[r²SCAN+U+rVV10] Cl₆CoMoRb [#5]: total magnetic moment per atom = 0.00 Bohr magnetons per atom